Simulation summary

r2SCAN predicts that lutetium chromium silicide (LuCr2Si2) [I4/mmm] has a nearest neighbours (Si–Si) of 2.34 Å, a nearest neighbours (Cr–Si) of 2.46 Å and a nearest neighbours (Lu–Si) of 3.00 Å. r2SCAN predicts that Zr4FeCu3 [P4/mmm] has a nearest neighbours (Zr–Fe) of 2.77 Å and a nearest neighbours (Zr–Cu) of 2.82 Å. r²SCAN+U gives lead bismuth iron oxide (Pb2BiFeO6) [C2/m] a nearest neighbours (Fe–O) of 1.99 Å, a nearest neighbours (Bi–O) of 2.10 Å and a nearest neighbours (Pb–O) of 2.57 Å. r²SCAN+rVV10 predicts that Cs2Se2Br [C2/m] has a nearest neighbours (Se–Se) of 2.46 Å and a nearest neighbours (Cs–Br) of 3.44 Å. r²SCAN+rVV10 predicts that La6As3P2O [C2/m] has a nearest neighbours (La–O) of 2.81 Å, a nearest neighbours (La–P) of 2.92 Å and a nearest neighbours (La–As) of 3.00 Å. r2SCAN predicts that intermetallic Ni2Rh4IrPt2 [C2/m] has a nearest neighbours (Rh–Rh) of 2.60 Å, a nearest neighbours (Ni–Ni) of 2.62 Å, a nearest neighbours (Ni–Ir) of 2.66 Å and a nearest neighbours (Ni–Pt) of 2.67 Å. r2SCAN gives intermetallic Ti2MnFe3 [R-3m] a nearest neighbours (Fe–Fe) of 2.40 Å, a nearest neighbours (Mn–Fe) of 2.45 Å and a nearest neighbours (Ti–Mn) of 2.82 Å. r²SCAN+U gives Co2(PO4)Cl [C2/c] a nearest neighbours (P–O) of 1.50 Å, a nearest neighbours (Co–O) of 1.94 Å and a nearest neighbours (Co–Cl) of 2.44 Å. r2SCAN gives Hf4SnC2S [P-6m2] a nearest neighbours (Hf–C) of 2.28 Å, a nearest neighbours (Hf–S) of 2.64 Å and a nearest neighbours (Hf–Sn) of 3.07 Å. r2SCAN predicts that LiAuAl [P63/mmc] has a nearest neighbours (Au–Al) of 2.57 Å and a nearest neighbours (Li–Li) of 2.73 Å. r2SCAN gives intermetallic Ca2AuIn [P4/mmm] a nearest neighbours (Ca–Au) of 3.12 Å and a nearest neighbours (Ca–In) of 3.36 Å. r2SCAN predicts that intermetallic Y3Co3Ni [Cmcm] has a nearest neighbours (Co–Co) of 2.30 Å, a nearest neighbours (Co–Ni) of 2.45 Å and a nearest neighbours (Y–Co) of 2.85 Å. r2SCAN predicts that NdZn3 [Pnma] has a nearest neighbours (Zn–Zn) of 2.54 Å and a nearest neighbours (Nd–Zn) of 3.05 Å. r2SCAN predicts that calcium nickel rhodium boride (Ca2Ni2Rh3B4) [Fmmm] has a nearest neighbours (Rh–B) of 2.08 Å, a nearest neighbours (Ni–B) of 2.10 Å and a nearest neighbours (Ca–B) of 2.92 Å. r²SCAN+rVV10 predicts that Y8Ge3PSe3 [R-3m] has a nearest neighbours (Y–P) of 2.83 Å, a nearest neighbours (Y–Ge) of 2.84 Å and a nearest neighbours (Y–Se) of 2.94 Å. r2SCAN gives potassium iridium hydride (K2IrH6) [Fm-3m] a nearest neighbours (Ir–H) of 1.68 Å and a nearest neighbours (K–H) of 2.92 Å. r2SCAN predicts that potassium beryllium scandium sulfide (KBeScS3) [Cmcm] has a nearest neighbours (Be–S) of 2.08 Å, a nearest neighbours (Sc–S) of 2.57 Å and a nearest neighbours (K–S) of 3.22 Å. r²SCAN+rVV10 predicts that Ac2GeBr2 [P-3m1] has a nearest neighbours (Ac–Ge) of 3.19 Å and a nearest neighbours (Ac–Br) of 3.20 Å. r²SCAN+rVV10 gives C8H8INO4S [P-1] a nearest neighbours (H–O) of 1.01 Å, a nearest neighbours (H–N) of 1.02 Å, a nearest neighbours (C–H) of 1.08 Å, a nearest neighbours (C–O) of 1.23 Å, a nearest neighbours (C–C) of 1.39 Å and a nearest neighbours (O–S) of 1.44 Å. r²SCAN+rVV10 predicts that thallium bismuth bromide (TlBi2Br7) [P-1] has a nearest neighbours (Bi–Br) of 2.73 Å and a nearest neighbours (Tl–Br) of 3.37 Å. r2SCAN predicts that Sr2Au6GeSi [Pmmn] has a nearest neighbours (Au–Si) of 2.37 Å, a nearest neighbours (Au–Ge) of 2.48 Å and a nearest neighbours (Sr–Au) of 3.32 Å. r²SCAN+rVV10 gives radium hafnium sulfide (RaHfS3) [Pm-3m] a nearest neighbours (Hf–S) of 2.50 Å and a nearest neighbours (Ra–S) of 3.54 Å. r2SCAN predicts that intermetallic Zr2RuAg [P4/mmm] has a nearest neighbours (Zr–Ru) of 2.81 Å and a nearest neighbours (Zr–Ag) of 3.01 Å. r²SCAN+rVV10 gives rubidium uranium selenide (RbUSe2) [P63/mmc] a nearest neighbours (U–Se) of 2.96 Å and a nearest neighbours (Rb–Se) of 3.42 Å. r2SCAN gives intermetallic BaCo2Ga9 [P6/mmm] a nearest neighbours (Co–Ga) of 2.26 Å and a nearest neighbours (Ba–Ga) of 3.49 Å. r²SCAN+rVV10 gives silver hafnium telluride (AgHf4Te8) [F-43m] a nearest neighbours (Ag–Te) of 2.68 Å and a nearest neighbours (Hf–Te) of 2.88 Å. r2SCAN predicts that MgRh5In4 [P4/mmm] has a nearest neighbours (Rh–In) of 2.72 Å and a nearest neighbours (Mg–Rh) of 2.73 Å. r2SCAN gives intermetallic Zr2WNi [P4/mmm] a nearest neighbours (Zr–Ni) of 2.83 Å and a nearest neighbours (Zr–W) of 2.85 Å. r2SCAN gives Ti3Pd4Sb4 [I-42m] a nearest neighbours (Ti–Pd) of 2.59 Å and a nearest neighbours (Pd–Sb) of 2.63 Å. r2SCAN gives ruthenium tin phosphide (Ru2SnP) [Pmmn] a nearest neighbours (Ru–P) of 2.31 Å and a nearest neighbours (Ru–Sn) of 2.78 Å. r2SCAN gives ErSeF [Pnma] a nearest neighbours (Er–F) of 2.23 Å and a nearest neighbours (Er–Se) of 2.80 Å. r²SCAN+rVV10 gives Sn2SeS [Pmc21] a nearest neighbours (Sn–S) of 2.62 Å and a nearest neighbours (Sn–Se) of 2.75 Å.